Cu2VSe2S2 (Cmm2, #35); r2SCAN meta-GGA (remark: doubtful: it includes the strain energy of another functional's geometry); energy of mixing from Cu2VS4 and Cu2VSe4 in the P-42m structure -3.173 meV/atom
Ba2CuO3 (Immm, #71), (100) slab, 5.6 Å thick film; DFT (PBEsol) (remark: doubtful); density of states within about 0.2 eV of the Fermi level 0.400 states/eV per atom
Sr4Zn4BiAs3F4 (I4mm, #107); DFT (PBEsol); formation energy -1.8 eV per atom
Ti5Hf2C2N5 (C2/m, #12), neutral titanium monovacancy (site 2 of 3), 42-atom cell, μ_i = μ_i(pure element); SevenNet-0 (machine-learned potential); formation energy 4.2 eV